near-interface Si dangling bond (back-bonds: 2 Si, 1 O) + H, Hf0.5Zr0.5O2/SiO2/Si(001), 0.6 Å into the Si from interface 1, the upper (001) face of Si against SiO2; HSE06 (remark: one site in one model; a lower structure may be missing; this method missed its lab check); energy gained on binding H from an interstitial site 6.5 Å deep in the Si (positive if bound), with EF at the Si valence-band maximum: 1.67 eV; binding energy Eb vs. H_i located 6.5 Å into the Si (EF at mid-gap of Si, positive = bound): 2.65 eV; energy released on capture of an interstitial H atom from 6.5 Å inside the Si (EC − EF = 0 in Si): 2.48 eV
3R-MoS2 (R3m, no. 160), substitutional Ba on the Mo site; r2SCAN+rVV10 with HSE06 band edges (remark: a further charge may be stable); most positive stable charge: 0.00 e; lowest value of q among the stable charge states: -2 e
α-cristobalite SiO2(101) with 4.9 single silanols per nm², reaction O-InMe(dmp)* + H2O → O-In(OH)(dmp)* + CH4 (co-reactant's ligand exchange; following O-H* + InMe2(dmp) → O-InMe(dmp)* + CH4; the grafted In is bonded to one O of the surface; dmp = 3-dimethylaminopropyl), 1.63 nm² cell; r2SCAN+rVV10; newly formed In–O bond distance in the final state: 2.02 Å; newly formed H–O bond distance in the final state: 1.00 Å
surface reaction Al(CH3)2Cl* + ZrF4* → Al(CH3)2ClF* + ZrF3* on Al-terminated D0_23-ZrAl3(110); rev-vdW-DF2 (remark: this method missed its lab check; only an estimate, as no saddle converged; further bonds break past the saddle); E_act vs. separately adsorbed reactants: 1.39 eV
the 180° domain wall on (010) in polar orthorhombic (Pca21) ZrO2, with the tetragonal pattern reversed and the polar layers in register, which is locally Pbca, at -3% biaxial strain across the polar axis; LDA on r2SCAN+rVV10 geometries (remark: not checked against measurements); Eb for whole-wall migration by one step, oxygen staying within its cation tetrahedron: 310.3 mJ/m²
β-Si3N4(0001) with 6.0 NH2 and 6.0 NH per nm², reaction N-SiH(NH2)(NMe2)* + NH3 → N-SiH(NH2)2* + HNMe2 (co-reactant's ligand exchange; following N-H* + SiH(NMe2)3 → N-SiH(NMe2)2* + HNMe2 and then N-SiH(NMe2)2* + NH3 → N-SiH(NH2)(NMe2)* + HNMe2; the grafted Si is bonded to one NH of the surface), 1.50 nm² cell; transition-state theory on r2SCAN+rVV10 (remark: this method missed its lab check on barriers); log10 of the number of barrier crossings per second per free site from the gas at 1 Torr and 100 °C: -11.6; log10 of the number of barrier crossings per second per free site from the gas at 1 Torr and 200 °C: -8.8; log10 of the number of barrier crossings per second per free site from the gas at 1 Torr and 300 °C: -7.0; log10 of the number of barrier crossings per second per free site from the gas at 1 Torr and 400 °C: -5.7; common logarithm of the rate coefficient in s⁻¹ for reaction from the adsorbed state at T = 100 °C: -6.4; common logarithm of the rate coefficient in s⁻¹ for reaction from the adsorbed state at T = 200 °C: -2.7
alpha-Al2O3 (R-3c), interstitial Ru, charge +3, spin 1/2, about C1 symmetry; r2SCAN on HSE06 geometries; total net spin on aluminum atoms: 0.01 electrons; total net spin on oxygen atoms: 0.21 electrons; total net spin on ruthenium atoms: 0.78 electrons
gaseous TiCl4(py), name: tetrachloro(pyridine)titanium; binary-encounter-Bethe (BEB) theory on Hartree-Fock orbitals with an ωB97M-V threshold (remark: not checked against measurements); k_ion (Maxwellian electrons, kBT = 2 eV): 4e-16 m³/s; k_ion (Maxwellian electrons, kBT = 3 eV): 4e-15 m³/s; k_ion (Maxwellian electrons, kBT = 5 eV): 3e-14 m³/s; k_ion (Maxwellian electrons, kBT = 10 eV): 1.7e-13 m³/s
(CH3)3CNH2 on Ir(111) with 1.9 hfac nm⁻² preadsorbed, 1.61 nm² cell, hfac: hexafluoroacetylacetonate; optB88-vdW//rev-vdW-DF2 (remark: the same calculation in rev-vdW-DF2 missed its lab check on clean surfaces); surface binding energy of the adsorbate, Eb (negative if bound): -2.10 eV
a-HfO2 terminated by OH at an areal density of 6.7 nm⁻², band of the O-H stretch of OH bonded to Hf (one mode per cell) at the reacting site before the step O-H* + SiMe3(NMe2) → O-SiMe3* + HNMe2, 1.2 nm² cell; r2SCAN+rVV10 (remark: such values missed their lab check in r2SCAN+rVV10; one small patch, and a learned potential made the glass); harmonic vibrational wavenumber ν̃: 3841 cm⁻¹; ν_anh (Morse estimate): 3654 cm⁻¹; ω_harm (D in place of H): 2796 cm⁻¹
gaseous SbEtCl2, name: dichloro(ethyl)antimony; binary-encounter-Bethe (BEB) theory on Hartree-Fock orbitals with an ωB97M-V threshold (remark: this method missed its lab check); maximum total electron ionization cross section σ_max: 15.7 Å²
a Si dangling bond (backed by three Si) near the interface of HfO2 on Si(001), 0.7 Å into the Si from interface 2, the lower (001) face of Si against HfO2, total charge 0, reaction: Si• + H2S → Si-SH + H; r2SCAN+rVV10 (remark: one path at one site in one model; a route with other bond changes is lower; the released atom ends up bonded, not free; the reactants have a lower arrangement; not checked against measurements); Ea,fwd: 0.20 eV